When aqueous Hf–N bond cleavage by HF and H3O⁺ in the HfF3-NHHf(OH)3 cluster model of an oxidized hafnium nitride surface (3 further explicit waters, etchant at 1 mol/L, its parts already together, a path on which the metal first binds the new group) is calculated with ωB97M-V/C-PCM//B3LYP-D4 (remark: this method missed its lab check; the metal has fewer neighbors than in many solids, so may react far more easily than its film; the metal may hold too few waters; ωB97M-V's barriers on metals are below measured ones; forms with a further bridge, which can be much lower, were left out), the ΔG‡ at 25 °C (maximum rise in G from the reactants or any prior minimum) is 40.1 kJ mol⁻¹ and the log10(k_Eyring/s⁻¹) per bond at 25 °C with 1 mol/L pre-associated etchant is 5.8.
We ran PBE0-D3(BJ)/SMD//B3LYP-D4 on Si-N bond scission by aqueous H3PO4 in Si(OH)3-NHSi(OH)3 (a model cluster for Si3N4) (3 further explicit waters, etchant at 1 mol/L, an alternative to the lowest path found, associative path) (remark: this method missed its lab check; ωB97M-V's Si-N barriers are far below those from measured etch rates) and found that its ΔG‡ at 25 °C (maximum rise in G from the reactants or any prior minimum) is 34.1 kJ mol⁻¹.